[PBEsol] Sc5Zr3N8 [R-3m, rhombohedral], F_i defect: single-atom fluorine binding energy in the host = 0.45 eV, relaxation volume Ω_rel of an interstitial fluorine atom = 11.5 Å3, difference in total cell magnetic moment (with minus without one interstitial F atom) = 0.00 μ_B
[PBEsol] Hf20VAg3Sn12 [P-31m, trigonal]: modulus of rigidity (G) = 58 GPa, Young's modulus = 152 GPa
[r2SCAN] PtAu3Ga2 [Cmc21]: density = 15.13 g/cm3, E_compound − E_competing phases = 60 meV/atom, cohesion energy = 3.84 eV/atom, electronic density of states at the Fermi level N(EF) = 0.26 per eV per atom
[r2SCAN] SrHg7Zn8S16(2-15) slab [P1, triclinic]: E_surf = 0.29 J m-2
[PBEsol] Cu4SiP8 [I41/a, tetragonal]: volume per atom = 15.9 A^3/atom
[r2SCAN] Ti5Nb2O14 [Cmmm]: bulk modulus = 228 GPa
[r2SCAN] Tl2BeGeTe4 [I-42m, tetragonal]: formation energy = -0.29 eV/atom
[r2SCAN+rVV10] NbTe3(100) slab [P21/m, monoclinic]: WF = 4.72 eV
[r2SCAN] WC-type NbN [P-6m2, hexagonal], neutral Va_N defect: ΔM_tot per vacancy = 0.00 μ_B
[r2SCAN] CePd2Al [Pnma]: formation energy = -0.87 eV/atom
[r2SCAN] Ca4Cu3Al [Cm, monoclinic]: density = 3.14 g/cm3, E_compound − E_competing phases = 60 meV/atom, cohesion energy = 3.07 eV/atom, electronic density of states at the Fermi level N(EF) = 0.62 per eV per atom
[r2SCAN+rVV10] SnSb4Se8 [F-43m], (311) surface: E_surf = 0.29 J m-2
[r2SCAN] Hf5Al3N(0001) slab [P63/mcm, hexagonal]: E_surf = 2.11 J m-2
[r2SCAN] KGe3As3 [Pnma, orthorhombic]: calculated minimum direct band gap = 1.31 eV
[r2SCAN] Pd15AgSn4 [P4/mmm, tetragonal]: density = 11.37 g/cm3, E_compound − E_competing phases = 19 meV/atom, cohesion energy = 4.27 eV/atom, electronic density of states at the Fermi level N(EF) = 0.59 per eV per atom
[r2SCAN, against HSE06's band edges] Sc3Ga5O12 [Ia-3d, cubic], Sr_Sc defect: acceptor level above the VBM = 1.02 eV, trap depth of the deepest defect level, relative to the nearest band edge = 1.02 eV